Calculated properties

K2TlUCl8 [P2/m] by r²SCAN+U → electron m* at 2° relative to [101] 6.6 m_0
NaNpSn2Cl8 [P-1] by r²SCAN+rVV10 → electron m* at 22° relative to [110] 21 m_0
SrCaSi [P4/nmm] by r2SCAN → electron effective mass in the ab plane 0.66 m_0, c-axis electron effective mass 0.53 m_0
RaAtF [P4/nmm] by r²SCAN+rVV10 → electron effective mass in the ab plane 0.23 m_0, c-axis electron effective mass 0.21 m_0
K3Ce2ZrSe6 [C2/m] by r²SCAN+rVV10 → electron m* at 17° relative to [10−1] 0.65 m_0, conduction-band effective mass along b 1.0 m_0, electron m* at 12° relative to [101] 1.1 m_0
Tl3PaSn2S6 [C2/m] by r²SCAN+rVV10 → electron m* at 3° relative to [101] 9.5 m_0, electron m* at 6° relative to [10−1] 23 m_0, conduction-band effective mass along b 24 m_0
ZnSiF6 [P-31c] by r2SCAN → electron effective mass in the ab plane 0.60 m_0, c-axis electron effective mass 0.54 m_0
C16H14N4O2S [P-1] by r²SCAN+rVV10 → electron effective mass at 18° from the c axis 3.4 m_0, effective mass of electrons at an angle of 21° to the normal of the (100) plane 17 m_0, electron m* at 24° relative to [1−10] 24 m_0
Ca3Te2S [P-3m1] by r²SCAN+rVV10 → electron effective mass in the ab plane 0.38 m_0, c-axis electron effective mass 0.41 m_0
AcRuO4Cl [C2/m] by r2SCAN → c-axis electron effective mass 4.7 m_0, conduction-band effective mass along b 25 m_0
C9H5NO3 [Pbcn] by r²SCAN+rVV10 → conduction-band effective mass along b 2.3 m_0, c-axis electron effective mass 3.6 m_0, electron mass parallel to the a-axis 7.5 m_0
Na6OSe2 [P-3m1] by r2SCAN → electron effective mass in the ab plane 0.26 m_0, c-axis electron effective mass 0.27 m_0
Ca2Fe2O5 [Fmmm] by r²SCAN+U → electron mass parallel to the a-axis 3.5 m_0, conduction-band effective mass along b 4.9 m_0, c-axis electron effective mass 6.3 m_0
LaFeN3 [C2/m] by r2SCAN → electron effective mass at 22° from the c axis 2.4 m_0, electron m* at 4° relative to [101] 3.0 m_0, conduction-band effective mass along b 3.1 m_0
Nd2Mo2O7 [I4_1/a] by r²SCAN+U → electron effective mass in the ab plane 1.5 m_0, c-axis electron effective mass 2.4 m_0
Rb4CuCo2O7 [P-1] by r²SCAN+U → effective mass of electrons in the [01−1] direction 20 m_0, electron m* at 2° relative to [011] 41 m_0
KNaTeBr6 [P312] by r²SCAN+rVV10 → electron effective mass in the ab plane 2.2 m_0, c-axis electron effective mass 1.0 m_0
Cs2GeW3O12 [C2] by r2SCAN → electron effective mass at 21° from the normal to the ab plane 2.6 m_0, conduction-band effective mass along b 3.0 m_0
Na2TlNp3Te6 [C2/m] by r²SCAN+rVV10 → conduction-band effective mass along b 0.25 m_0, c-axis electron effective mass 0.82 m_0, conduction-band effective mass along the bc-plane normal 11 m_0
C22H12N4 [P-1] by r²SCAN+rVV10 → electron effective mass at 20° from the normal to the ab plane 1.7 m_0, electron effective mass me* at 20° from a 7.6 m_0
C26H26Cd2N4O10 [P-1] by r²SCAN+rVV10 → electron m* at 18° relative to [110] 33 m_0, electron m* at 23° relative to [1−10] 42 m_0
K4Na2BiSb [P-6m2] by r²SCAN+rVV10 → electron effective mass in the ab plane 0.13 m_0, c-axis electron effective mass 0.17 m_0
C14H20O5 [P21] by r²SCAN+rVV10 → conduction-band effective mass along b 1.6 m_0, electron effective mass at 3° from the normal to the ab plane 28 m_0
LiTlAl2Br8 [P-3] by r²SCAN+rVV10 → electron effective mass in the ab plane 1.3 m_0, c-axis electron effective mass 2.9 m_0
LiAgTcCl6 [P-31c] by r2SCAN → electron effective mass in the ab plane 6.5 m_0, c-axis electron effective mass 15 m_0
C24H28LiN8PrS4 [I-4] by r²SCAN+rVV10 → electron effective mass in the ab plane 2.9 m_0
Sr2Ga2O5 [Pbca] by r2SCAN → electron mass parallel to the a-axis 0.37 m_0, c-axis electron effective mass 0.37 m_0, conduction-band effective mass along b 0.38 m_0
ScRhO3 [Cmcm] by r2SCAN → electron mass parallel to the a-axis 0.77 m_0, conduction-band effective mass along b 1.1 m_0, c-axis electron effective mass 2.4 m_0
NaNiCo3O8 [C2/m] by r²SCAN+U → conduction-band effective mass along b 4.1 m_0, electron mass parallel to the a-axis 5.0 m_0
KMg6(P3O10)(P2O7)2 [P21/m] by r2SCAN → conduction-band effective mass along the bc-plane normal 0.47 m_0, c-axis electron effective mass 0.50 m_0, conduction-band effective mass along b 0.50 m_0
C13H16N2O6S [P1] by r²SCAN+rVV10 → electron mass parallel to the a-axis 3.9 m_0, electron effective mass at 18° from the normal to the ab plane 44 m_0
KInSb [C2/m] by r²SCAN+rVV10 → conduction-band effective mass along b 0.12 m_0, electron effective mass me* at 20° from a 0.17 m_0, electron effective mass at 20° from the normal to the ab plane 0.34 m_0